Calculated properties

r2SCAN+rVV10 run on Na2SnHBr5 in Cmc21 finished: formation energy = -1.08 eV/atom
r2SCAN+rVV10 run on cubic Fr₂KScBr₆ in Fm3̄m, cubic finished: formation energy = -2.03 eV/atom
r²SCAN run on cubic Ra₂PaAmO₆ in Fm3̄m, cubic finished: formation energy = -3.37 eV/atom
r²SCAN run on monoclinic Na₄ZnO₃ in Cc, monoclinic finished: formation energy = -1.46 eV/atom
r2SCAN+rVV10 run on Ca3Y3ScSe8 in R-3m finished: formation energy = -2.19 eV/atom
r²SCAN run on orthorhombic La₂CePt₃Sn₃ in Amm2, orthorhombic finished: formation energy = -1.14 eV/atom
r²SCAN run on tetragonal La₂MgAg₄Sn₃ in P4̄m2, tetragonal finished: formation energy = -0.47 eV/atom
r2SCAN+rVV10 run on tetragonal Tl₂SnCl₂F₂ in I4/mmm, tetragonal finished: formation energy = -1.65 eV/atom
r²SCAN run on tetragonal FeCoZn in I4mm, tetragonal finished: formation energy = -0.04 eV/atom
r2SCAN+rVV10 run on CaLa3Te4 in Cmmm finished: formation energy = -1.84 eV/atom
r²SCAN run on orthorhombic Sc₄GeSe₂ in Cmcm, orthorhombic finished: formation energy = -1.32 eV/atom
r²SCAN run on orthorhombic MgZrAgSn in Pmmm, orthorhombic finished: formation energy = -0.32 eV/atom